Sn3TiO8 in Immm, No. 71 by r²SCAN => mean bond length at the Sn site for 6-fold coordination 2.060 Å
PtSnS2SeTe in P1, No. 1 by r2SCAN+D3(BJ) => mean bond length at the Sn site for 6-fold coordination 2.680 Å
ordered CdSn0.5Ge0.5Br4 in P-1, No. 2 by r2SCAN+rVV10 => mean bond length at the Sn site for 6-fold coordination 2.957 Å
ordered Sn0.25Ge0.75S0.5Se1.5 in Pm, No. 6 by r2SCAN+D3(BJ) => mean bond length at the Sn site for 6-fold coordination 2.638 Å, mean bond length at the Ge site for 6-fold coordination 2.534 Å
Sn3HfO8 in P2, No. 3 by r²SCAN => mean bond length at the Sn site for 6-fold coordination 2.072 Å, mean bond length at the Hf site for 6-fold coordination 2.091 Å